orthorhombic NbTaO₅ (Pmc2₁), -2.25% biaxial strain in the (001) plane, other dimensions held
functional: DFT-PBE
remark: doubtful: a control may not isolate what it is meant to, or may not be quite as described
hole mass (harmonic mean over directions): 4.199 m_e

monoclinic Mo₂W₂S₇Se (Pm)
functional: PBE+D3(BJ)
hole mass (harmonic mean over directions): 0.710 m_e

orthorhombic ordered Ge₀.₈Si₀.₂ (Imma)
functional: DFT-PBEsol
remark: doubtful: the gap is so narrow that the bands may be inverted
hole mass (harmonic mean over directions): 0.075 m_e

tetragonal Ti₂LaKO₆ (P4/mmm), +2.4% shear strain between [100] and [001]
functional: DFT-PBEsol
remark: doubtful
hole mass (harmonic mean over directions): 1.184 m_e

rhombohedral ScSbSe₂Te (R3m)
functional: DFT-PBEsol
remark: doubtful: the gap is so narrow that the bands may be inverted
hole mass (harmonic mean over directions): 0.183 m_e

Sn3SiC4 (P-43m)
functional: TPSS
hole mass (harmonic mean over directions): 0.548 m_e

cubic SnHfSr₂O₆ (Fm3̄m)
functional: revPBE
hole mass (harmonic mean over directions): 1.242 m_e

Mg2TiSnO6 (R3), -1.2% biaxial strain in the (10-10) plane
functional: DFT-PBEsol
hole mass (harmonic mean over directions): 1.764 m_e
energy relative to the unstrained cell: 2.942 meV/atom
mean in-plane stress, positive in tension: -3.375 GPa

trigonal Sn₄Ge₂SeTe₅ (P3m1), +3% biaxial strain in the (0001) plane, other dimensions held
functional: DFT-PBE
hole mass (harmonic mean over directions): 0.172 m_e
energy relative to the unstrained cell: 13.99 meV/atom
mean in-plane stress, positive in tension: 2.406 GPa

monoclinic Ta₂ScLuO₈ (P2)
functional: DFT-PBE
remark: doubtful
hole mass (harmonic mean over directions): 2.857 m_e

trigonal ordered Hf₀.₅Zr₀.₅S₂ (P3̄m1), -4.5% uniaxial strain along [1-100], other dimensions held
functional: PBE+D3(BJ)
hole mass (harmonic mean over directions): 0.320 m_e
energy relative to the unstrained cell: 21.71 meV/atom
uniaxial stress, positive in tension: -7.149 GPa

orthorhombic TaBiSr₂O₆ (Pmm2)
functional: DFT-r2SCAN
remark: doubtful
hole mass (harmonic mean over directions): 1.127 m_e